Computed values

r2SCAN gives the (0 1 1) CuYS2 surface (P212121) (Cu-terminated, with S beneath, from the bulk band edges) an electron affinity of 4.14 eV.

r²SCAN+rVV10 predicts that the (1 1 0) In2Ag2Te3S surface (C2) (Te-terminated, with In beneath, from the bulk band edges) has an electron affinity of 4.68 eV.

HSE06 gives the (1 1 0) Ga2In6PtO8 surface (Fm-3m) (terminated by half a layer of In, with 2 O beneath, from the bulk band edges) an electron affinity of 3.31 eV.

r2SCAN gives the (01-12) Fe3LaBa2O9 surface (P-3m1) (terminated by half a layer of O, with LaFeO beneath, from the bulk band edges) an electron affinity of 4.55 eV.

HSE06 gives the (01-11) Ca10P6O24Se surface (P-3) (terminated by half a layer of O, with half a layer of Ca, half a layer of O and O beneath, from the bulk band edges) an electron affinity of 0.43 eV.

r2SCAN gives the (100) surface of xenotime YPO4 (I41/amd) (ending in O over YPO2, from the bulk band edges) an electron affinity of 1.35 eV.

HSE06 predicts that the (3 1 1) Lu2BaO4 surface (Fd-3m) (terminated by half a layer of Lu, with 2 O beneath, from the bulk band edges) has an electron affinity of 0.51 eV.

r2SCAN predicts that the (2 1 1) Mg4P6ON12 surface (I-43m) (terminated by half a layer of N, with N beneath, from the bulk band edges) has an electron affinity of 2.17 eV.

HSE06 predicts that the (001) surface of AgP15 (P-1) (ending in P over 2 P, 2 P, P and P, from the bulk band edges) has an electron affinity of 3.86 eV.

r2SCAN gives the (1 0 -1) IrSr3O6 surface (P21/c) (O-terminated, with O and O beneath, from the bulk band edges) an electron affinity of 4.13 eV.

HSE06 gives the (011) surface of K3NbS4 (Pnma) (ending in S over KS, from the bulk band edges) an electron affinity of 2.63 eV.

HSE06 gives the (01-12) Nb2Ba4O9 surface (P-3m1) (terminated by half a layer of O, with Nb beneath, from the bulk band edges) an electron affinity of 1.23 eV.

HSE06 gives the (110) surface of CuZn2GaTe4 (I-42m) (ending in CuGaTe2 over Zn2Te2, from the bulk band edges) an electron affinity of 3.56 eV.

HSE06 predicts that the (1 1 0) GaTb3O6 surface (Cmc21) (O-terminated, with Tb beneath, from the bulk band edges) (remark: 4f levels left out) has an electron affinity of 0.87 eV.

HSE06 gives the (1 1 0) monoclinic SiP2O7 surface (O-terminated, with half a layer of O, O, PO, PO, half a layer of O and O beneath, from the bulk band edges) an electron affinity of 3.81 eV.

HSE06 gives the (1 0 0) facet of zeolite Li-A(BW) (LiAlSiO4·H2O) (O-terminated, with H2O beneath, from the bulk band edges) an electron affinity of 1.54 eV.

HSE06 predicts that the (1 0 0) orthorhombic Mn2Ca3O7 surface (Cmc21) (O-terminated, with Ca beneath, from the bulk band edges) has an electron affinity of 2.40 eV.

HSE06 predicts that the (0 1 0) AlSrB3O7 surface (Cmme) (SrO-terminated, with B beneath, from the bulk band edges) has an electron affinity of -1.92 eV.

r2SCAN predicts that the (100) surface of Y2SiO4(CO3) (P-1) (ending in O over 2 O, from the bulk band edges) has an electron affinity of 1.98 eV.

r2SCAN predicts that the (1 1 0) In3P2O8 surface (I-43d) (terminated by half a layer of O, with O (out of PO3), half a layer of In2P2O4, PO2 (out of PO3), half a layer of O and In4O2 beneath, from the bulk band edges) has an electron affinity of 3.87 eV.

r²SCAN+rVV10 gives the (0 0 1) AlGaCu2Te4 surface (I-42m) (terminated by half a layer of Cu, with 2 Te beneath, from the bulk band edges) an electron affinity of 4.01 eV.

HSE06 predicts that the (10-12) CeLi2P2 surface (P-3m1) (P-terminated, with Li beneath, from the bulk band edges) has an electron affinity of 3.31 eV.

r2SCAN predicts that the (102) surface of CaSiP2 (P41212) (ending in 2 Ca (out of Ca3Si) over Si (out of Ca3Si) and P, from the bulk band edges) has an electron affinity of 3.33 eV.

HSE06 gives the (10-2) surface of Na3GaS3 (P21/c) (ending in Na over Na and 2 S, from the bulk band edges) an electron affinity of 1.09 eV.